First-principles data

According to HSE, a neutral interstitial C atom in tetragonal Fe1 Ge2 La1 Ru1 (space group I-4m2) (25-atom supercell, elemental reference states) (remark: doubtful: it includes the strain energy of another functional's geometry) has a formation energy E_f of 1.15 eV.
According to r²SCAN, the (110) surface of TaW2Mo (space group F-43m) (9.0 Å film) has an E_vac − EF of 4.70 eV.
According to r²SCAN, orthorhombic Cr1 Ga1 Ta1 V5 (space group Pmm2) has a computed energy band gap of 0.00 eV.
According to r²SCAN, Ti6C3SO (space group C2) has an E_form of -1.42 eV/atom.
According to GGA-PBEsol, the (100) surface of tetragonal Au2 Ba1 In1 Sn1 (space group I-4m2) (film thickness 6.9 Å) (remark: doubtful) has a density of states within about 0.2 eV of the Fermi energy of 0.645 states/eV per atom.
According to r²SCAN, tetragonal Ca6 O2 Si1 Sn1 (space group I4/mmm) (remark: doubtful: the cell and its end members may not have kept one structure) has an E_mix (ref. Ca3SiO and Ca3SnO, both Pnma) of 7.414 meV atom⁻¹.
According to GGA-PBEsol, tetragonal Fe1 Zn3 (space group I4/mmm) has a magnetic moment per atom of 0.32 μB per atom.
At the r²SCAN level, Ba substituting for La (4-fold site) in La3O4At (space group P4/mmm) (1 in 12) shows a lattice constant a of 4.184 Å, a lattice parameter c of 9.958 Å, an average nearest-neighbor distance at the 4-coordinate dopant site of 2.558 Å and a ΔV_atom/V_atom of 1.594 %.
According to r²SCAN, a Zn-on-Nb substitution in anti-NiAs-type NbN (1/18 substitution) has a lattice constant a of 2.973 Å, a lattice parameter c of 5.554 Å, an average nearest-neighbor distance at the 6-coordinate dopant site of 2.251 Å and a ΔV_atom/V_atom of -0.224 %.
According to LDA, Zr substituting for Y in LaYAgZn (space group P4mm) (1 in 8) (remark: doubtful: it includes the strain energy of another functional's geometry) has a substitution energy of 0.64 eV.
According to optB88-vdW, a S-on-Se substitution (site 2 of 2) in tetragonal In1 Se3 Y4 (space group I4/mmm) (1/15 substitution) (remark: doubtful: it includes the strain energy of another functional's geometry) has a substitution energy of -0.60 eV.
According to GGA-PBEsol, a neutral Cu-on-Ga antisite defect in monoclinic Cu1 Ga1 Mg4 (space group C2/c) (24-atom supercell, elemental reference states) has a formation energy E_f of 0.46 eV.
At the GGA-PBEsol level, Si11Ge (space group C2) shows an incompressibility of 75 GPa.
According to r2SCAN+SOC, tetragonal C1 Cu1 Y1 (space group P42/mmc) has a V/N of 15.8 Å3/atom.
At the GGA-PBEsol level, the (001) surface of FeB-type HfSi (space group Pnma) (7.8 Å film) shows a density of states within about 0.2 eV of the Fermi energy of 0.792 states/eV per atom.
At the BEEF-vdW level, a (100)-oriented slab of In1 Lu2 Ni2 (thickness of about 7 Å, with substitution of the outermost Lu by Sc) shows a computed energy band gap of 0.00 eV.
At the r²SCAN level, the (11-20) surface of Ru3CuAl2 (space group P-3m1) (6.3 Å film) shows a surface formation energy of 2.36 J/m2.
At the HSE level, the (110) surface of monoclinic Nb1 O4 Sc1 (space group C2/m) (film thickness 3.7 Å) shows a mean nearest-neighbour (NN) spacing of 1.895 Å, a height difference between the highest and lowest nuclei in the film of 2.970 Å and a shortest interatomic distance of 1.790 Å.
At the GGA-PBEsol level, tetragonal Mn1 Rh2 Ti1 (space group P4/mmm) shows a density of states within about 0.2 eV of the Fermi energy of 0.380 states/eV per atom, a mean magnitude of the group velocity on the Fermi surface of 2.922 10⁵ m/s, a spin polarisation near the Fermi level of 4.52 %, an arithmetic mean of the Voigt and Reuss shear moduli of 80.18 GPa, a modulus of elasticity (Hill average) of 211.9 GPa and a C11 of 280.2 GPa.
At the HSE level, the (100) surface of tetragonal Ag1 In8 (space group I4/mmm) (film thickness 14.7 Å) (remark: doubtful) shows a density of states within about 0.2 eV of the Fermi energy of 0.367 states/eV per atom.
At the r²SCAN level, the (010) surface of orthorhombic Ag3 Al2 Ga1 (space group Pmmn) (film thickness 13.1 Å) shows a density of states within about 0.2 eV of the Fermi energy of 0.228 states/eV per atom.
According to r²SCAN, orthorhombic Co6 Cu1 Pd1 (space group Amm2) has a density of states within about 0.4 eV of the Fermi energy of 0.615 states/eV per atom, a spin polarisation near the Fermi level of -59.62 % and a highest spin magnetic moment among all atomic sites of 2.049 μ_B.
According to HSE03, the (001) surface of tetragonal Cu1 Ta1 (space group P4/nmm) (film thickness 15.1 Å) (remark: doubtful: it includes the strain energy of another functional's geometry) has a surface formation energy of 3.48 J/m2.
At the rVV10 level, monoclinic S2 Sb6 Se2 Te5 (space group C2/m) shows a density of states within about 0.4 eV of the Fermi energy of 0.126 states/eV per atom.